Compound & Space group & Case & Method & Result & measured \\
\hline
Ac$_{2}$MnNiO$_{6}$ & R$\bar{3}$ & - & PBE+U & mass density 8.77 g/cc & - \\
CoIn$_{5}$Y & P4/mmm & - & DFT-r2SCAN & mass density 7.79 g/cc; decomposition energy ΔE$_{d}$ (compound minus competing phases) 1 meV per atom; cohesive energy (E$_{coh}$) 3.28 eV per atom; total density of states (TDOS) at E$_{F}$ 0.32 per eV per atom & - \\
F$_{6}$FeIn & R$\bar{3}$ & - & DFT-r2SCAN & mass density 4.35 g/cc; decomposition energy ΔE$_{d}$ (compound minus competing phases) 11 meV per atom; cohesive energy (E$_{coh}$) 4.24 eV per atom & - \\
MnNi$_{4}$P & P3m1 & - & DFT-r2SCAN & mass density 7.83 g/cc; decomposition energy ΔE$_{d}$ (compound minus competing phases) 131 meV per atom; cohesive energy (E$_{coh}$) 4.48 eV per atom; total density of states (TDOS) at E$_{F}$ 0.43 per eV per atom & - \\
FeH$_{8}$Pu & Fm$\bar{3}$m & - & DFT-r2SCAN & mass density 7.71 g/cc; decomposition energy ΔE$_{d}$ (compound minus competing phases) 140 meV per atom; cohesive energy (E$_{coh}$) 2.76 eV per atom; total density of states (TDOS) at E$_{F}$ 0.12 per eV per atom & - \\
Cu$_{2}$Se$_{4}$SiSr & Ama2 & - & DFT-PBE & mass density 4.86 g/cc; decomposition energy ΔE$_{d}$ (compound minus competing phases) -3 meV per atom; cohesive energy (E$_{coh}$) 3.71 eV per atom & - \\
Pb5Fe2O7Cl2 & I4/mmm & - & r2SCAN+U+rVV10 & mass density 8.15 g/cc; decomposition energy ΔE$_{d}$ (compound minus competing phases) 42 meV per atom & - \\
C$_{2}$HfW & P6$_{3}$/mmc & spin-paired calculation & DFT-r2SCAN & mass density 14.35 g/cc; cohesive energy (E$_{coh}$) 8.00 eV per atom; total density of states (TDOS) at E$_{F}$ 0.03 per eV per atom & - \\
CdCl$_{4}$Na$_{2}$ & I$\bar{4}$2d & - & DFT-r2SCAN & mass density 2.78 g/cc; decomposition energy ΔE$_{d}$ (compound minus competing phases) 38 meV per atom; cohesive energy (E$_{coh}$) 2.96 eV per atom & - \\
BiTe$_{2}$Tl & R$\bar{3}$m & - & DFT-r2SCAN & mass density 7.78 g/cc; decomposition energy ΔE$_{d}$ (compound minus competing phases) -40 meV per atom; cohesive energy (E$_{coh}$) 2.58 eV per atom & density = 8.15 g/cm³ (X-ray density) \\
O$_{2}$PbRbTl & P2$_{1}$/c & - & DFT-r2SCAN & mass density 7.76 g/cc; decomposition energy ΔE$_{d}$ (compound minus competing phases) 33 meV per atom; cohesive energy (E$_{coh}$) 3.41 eV per atom & - \\
KLiTe & P4/nmm & - & r2SCAN+rVV10 & mass density 3.27 g/cc; decomposition energy ΔE$_{d}$ (compound minus competing phases) -69 meV per atom; cohesive energy (E$_{coh}$) 2.94 eV per atom & - \\
MgNi$_{3}$O$_{4}$ & Pm$\bar{3}$m & - & r2SCAN+U & mass density 5.99 g/cc; decomposition energy ΔE$_{d}$ (compound minus competing phases) -7 meV per atom & - \\
AlNaO$_{8}$Si$_{3}$ & P$\bar{4}$ & - & DFT-r2SCAN & mass density 2.41 g/cc; decomposition energy ΔE$_{d}$ (compound minus competing phases) 33 meV per atom; cohesive energy (E$_{coh}$) 6.17 eV per atom & AlNaO8Si3 (high-temperature albite, P-1): density = 2.62 g/cm³ \\
PdCr2Se4 & Fd-3m & - & DFT-r2SCAN & mass density 6.03 g/cc; decomposition energy ΔE$_{d}$ (compound minus competing phases) 72 meV per atom; cohesive energy (E$_{coh}$) 3.66 eV per atom; total density of states (TDOS) at E$_{F}$ 0.45 per eV per atom & - \\
O$_{4}$Pt$_{2}$Tl & P$\bar{1}$ & - & DFT-r2SCAN & mass density 12.08 g/cc; cohesive energy (E$_{coh}$) 4.24 eV per atom; total density of states (TDOS) at E$_{F}$ 0.233 per eV per atom & - \\
CrAsO4 & Pnma & - & r2SCAN+U & mass density 4.70 g/cc & - \\
CaLiO$_{4}$V & Ima2 & - & DFT-r2SCAN & mass density 3.16 g/cc; decomposition energy ΔE$_{d}$ (compound minus competing phases) 40 meV per atom; cohesive energy (E$_{coh}$) 5.67 eV per atom & - \\
Sr3(CN2)NCl & P3m1 & - & DFT-r2SCAN & mass density 3.58 g/cc; decomposition energy ΔE$_{d}$ (compound minus competing phases) 68 meV per atom; cohesive energy (E$_{coh}$) 4.85 eV per atom & - \\
IrKS$_{2}$ & R$\bar{3}$m & - & DFT-r2SCAN & mass density 6.12 g/cc; decomposition energy ΔE$_{d}$ (compound minus competing phases) -47 meV per atom & - \\
Ba2PaP3 & C2/m & - & r2SCAN+rVV10 & mass density 5.58 g/cc; decomposition energy ΔE$_{d}$ (compound minus competing phases) -55 meV per atom; cohesive energy (E$_{coh}$) 5.03 eV per atom & - \\
BeLiN & I$\bar{4}$ & - & DFT-r2SCAN & mass density 2.35 g/cc; decomposition energy ΔE$_{d}$ (compound minus competing phases) 132 meV per atom; cohesive energy (E$_{coh}$) 4.25 eV per atom & - \\
monoclinic O$_{3}$V$_{2}$ & - & - & DFT-r2SCAN & mass density 5.03 g/cc; decomposition energy ΔE$_{d}$ (compound minus competing phases) -38 meV per atom; cohesive energy (E$_{coh}$) 6.23 eV per atom; total density of states (TDOS) at E$_{F}$ 0.45 per eV per atom & cohesive energy = 6.1761 eV per atom (monoclinic, 0 K); O3V2 (R-3c): density = 4.87 g/cm³ (293 K) \\
BaH$_{7}$KRu & P$\bar{4}$2$_{1}$m & - & DFT-PBEsol & mass density 3.43 g/cc & - \\